first intermediate in the wet F⁻ etch of Ta$_{2}$O$_{5}$, cleaving the Ta-O bond of the cluster model TaO(OH)$_{2}$-OTaO(OH)$_{2}$ in aqueous solution, 6 further explicit waters, etchant at 1 mol/L, a path on which the metal first binds the new group; at this point: with the bond whole and a new group other than water on the metal; ωB97M-V/SMD//B3LYP-D4; Ta-O Wiberg bond order (bond to the leaving group): 0.73; intrinsic atomic orbital charge on the central Ta: 2.01 e; intrinsic atomic orbital charge on the leaving O: -0.81 e; Ta-F Wiberg bond order (new bond): 0.57